[HSE06] Si, Cd on a lattice site, charge 0, spin 1, about C3v symmetry, nucleus: Si with 4 Si at 2.35 to 2.36 Å, 3.71 Å from the atom with the most spin, mean of 3 alike (remark: the ground state is unsure; the isotropic part lacks core polarization): isotropic ²⁹Si hyperfine parameter A_iso = -5.54 MHz, anisotropic ²⁹Si hyperfine constant b (A∥ = a + 2b) = -1.73 MHz